Computed values

We ran r2SCAN meta-GGA on MnFe3Ni4 (P2/m) and found that its lattice constant a is 4.287 angstrom, its lattice parameter b is 2.601 angstrom and its cell parameter along the c axis is 8.456 angstrom.